Simulation summary

Crystal  Space group  System  Functional  Result
IrCs2Cl2F4  No. 139  -  r2SCAN+rVV10  electron effective mass 40.00 electron masses
RuLiRbCl6  No. 149  -  r2SCAN+rVV10  formation energy -1.42 eV per atom
Sr2Cu3Zn  Fmmm  -  r²SCAN  elastic constant (C44) 20.3 GPa; elastic constant (C55) 20.4 GPa; elastic constant (C66) 21.1 GPa
BeB2H8  No. 15  -  r2SCAN+rVV10  mean Bader charge (Be) 1.71 e; mean Bader charge (B) 1.81 e; mean Bader charge (H) -0.67 e
IrSbSe  P21/c  193Ir Mössbauer spectrum  r²SCAN  isomer shift against Ir metal (Ir) -0.55 mm/s
SrV2O9P2  No. 62  -  r2SCAN+U  mean Bader basin volume (Sr) 16.9 Å³; mean Bader basin volume (V) 8.4 Å³; mean Bader basin volume (P) 2.8 Å³; mean Bader basin volume (O) 15.2 Å³
RaHfTeO6  P-31c  -  r²SCAN  mean Bader charge (Ra) 1.75 e; mean Bader charge (Hf) 2.71 e; mean Bader charge (Te) 3.42 e; mean Bader charge (O) -1.31 e
In2AgIrBa  No. 123  -  r²SCAN  interband ε2 (0.5 eV) 5.1; interband ε2 (0.75 eV) 2.6; interband ε2 (1 eV) 3.3; interband ε2 (1.25 eV) 7.2; interband ε2 (1.5 eV) 9.3; interband ε2 (2 eV) 12